{"compound": "TaWIrCo5", "space_group": "Amm2", "method": "r2SCAN+rVV10", "formation energy [eV per atom]": -0.1}
{"compound": "Pd₅Bi", "space_group": "#67", "system": "+1.5% uniaxial strain along [100]", "method": "DFT (r2SCAN)", "volume [Å³ per atom]": 16}
{"compound": "SrAuSn2", "space_group": "Cmcm", "system": "+1% uniaxial strain along [100]", "method": "DFT (r2SCAN)", "volume [Å³ per atom]": 28}
{"compound": "MgNi₂O₃", "space_group": "#12", "method": "optPBE-vdW", "remark": "doubtful", "net magnetic moment [μB per atom]": 0.3}
{"compound": "wurtzstannite Cu₂ZnSiSe₄", "method": "DFT (r2SCAN)", "median energy of the optical transitions [eV]": 5.095}
{"compound": "zinc-blende SiGe", "system": "+2% uniaxial strain along [001]", "method": "DFT (LDA)", "volume [Å³ per atom]": 21}
{"compound": "Y3GaSe2", "space_group": "Immm", "system": "at 1.5 GPa", "method": "DFT (r2SCAN)", "lattice constant a [Å]": 3.985, "lattice constant b [Å]": 5.782, "lattice constant c [Å]": 12.58, "density [g/cm³]": 5.664, "mean distance to the nearest neighbour [Å]": 2.880, "shortest distance from Se to its first shell of neighbours [Å]": 2.892}
{"compound": "Hf₅AlRh₄", "space_group": "#123", "method": "DFT (r2SCAN)", "volume [Å³ per atom]": 17}